Calculated properties

## gaseous CrO2(OH)(OtBu), name: (tert-butoxo)(hydroxo)dioxochromium
ωB97M-V//ωB97X-D3(BJ) results
O 2p weight in the hole orbital created by vertical ionization: 70 %
C 2p weight in the hole orbital created by vertical ionization: 22 %
root-mean-square (RMS) radius of the orbital from which the electron is removed in vertical ionization: 1.9 Å

## monoclinic HfO2, In-Zr pair (In_Hf–Zr_Hf), charge 0, spin 1/2, about C1 symmetry, nucleus: Hf with 7 O at 2.07 to 2.18 Å, 2.07 Å from the atom with the most spin
DFT-HSE06 results
remark: the isotropic part lacks core polarization
hafnium-177 hyperfine interaction tensor eigenvalue closest to zero: -20.7 MHz
¹⁷⁷Hf A-tensor eigenvalue of intermediate magnitude: -22.6 MHz
¹⁷⁷Hf HFC principal value Aii (greatest in magnitude): -23.3 MHz

## tetragonal (P42/nmc) HfO2 with Y on 3.12% of the cation sites and H on 1.56% of the anion sites, stress-free, one quasi-random Hf31YO63H cell
r2SCAN+rVV10 results
effective coordination number of hydrogen: 2.6
average bond distance of H to its bonded neighbors: 2.122 Å

## Cl_i in a-In-Ga-Zn-O (In:Ga:Zn = 1:3:6), for EF at the CB minimum and ½Cl2 as the reservoir, at the position where Cl settles at charge -1 as chloride, with bond distances of 2.55 Å to In and of 2.58 and 2.64 Å to Zn
HSE06 (relaxed in HSE06) results
remark: a learned potential made the glass; not checked against measurements; one site in one model
E_f (q = -1): -1.45 eV

## a-InGaZnO (In:Ga:Zn = 2:1:3), Ga atom (bonded to 5 O at 1.89 to 2.07 Å), quenched, defect-free, sample ID 5
DFT-r2SCAN results
remark: such values missed their lab check; a learned potential made the glass
⁷¹Ga quadrupolar coupling constant C_Q: 9.9 MHz
asymmetry parameter η of the electric field gradient tensor: 0.38

## clean InAs(110) slab, surface In atom (bonded to 3 As, and to C of the adsorbate; 0.1 Å below the adsorbate-free surface's top heavy atom) beside the adsorbed product of the step ZnEt2 → ZnEt* + Et*, coverage 0.64 × 10¹⁴ cm⁻²
r2SCAN+rVV10 results
remark: the product may have lower forms
shortest In–As bond length: 2.64 Å
largest bond length d(In–As): 2.80 Å
interatomic distance of the In-C bond (substrate to adsorbate): 2.19 Å

## ZnF2(110) + 1 ZnF2 unit, ligand transfer F* + SiHCl(CH3)2 → Cl* + SiHF(CH3)2, which hands Cl to the added Zn atom (originally bonded to 5 F), 1.65 nm² slab cell
rev-vdW-DF2//r2SCAN+rVV10 results
remark: not checked against measurements
E_ads before reaction (negative = bound): -0.98 eV
ΔE from separated reactants to adsorbed products, prior to desorption: -1.41 eV
reaction energy ΔE = E(separated products) − E(separated reactants), lowest-energy surface structure found: -0.79 eV

## amorphous-phase Zr2Al2O7, reaction Zr-O + NH3 → Zr-NH2 + H-O of one molecule with one Zr-O bond, at one 2.03 Å bond picked for a low transition state and for a low product, with the attacked Zr bonded to 7 O, and the leaving O to 1 Al and 2 Zr at angles of 104° and 129° to the bond, in the product
r2SCAN+rVV10 results
remark: a learned potential made the glass; other bonds change too; the attacked bond doesn't fully break
distance between the attacked Zr and the leaving O: 2.18 Å
d(Zr–N) between the attacked atom and the N from the molecule: 2.51 Å
N–H distance (N from the molecule, H the transferred atom): 2.13 Å
distance between the leaving O and the transferred H: 1.02 Å